| crystal | space group | case | functional | remark | surface energy [J/m2] |
|---|---|---|---|---|---|
| BaAuO2 | R-3m | (11-20) facet, 4.2-Å-thick slab | BEEF-vdW | doubtful: it includes the strain energy of another functional's geometry | 0.4 |
| CsAlH2 | Cmcm | (100) facet, 8.9-Å-thick slab | GGA-PBEsol | - | 0.3 |
| TiPt8 | I4/mmm | (100) facet, 4.1-Å-thick slab | MEAM (force field) | - | 2.2 |
| CuInSn | P4_2/mmc | (101) facet, 3.6-Å-thick slab | GGA-PBEsol | - | 0.7 |